Computed values

## ZrAg₂SrTe₄ (Cmm2)
r2SCAN results
heat of formation: -0.86 eV per atom

## ZnCaO₂ (P4̄m2)
SevenNet-0 (machine-learned potential) results
heat of formation: -2.11 eV per atom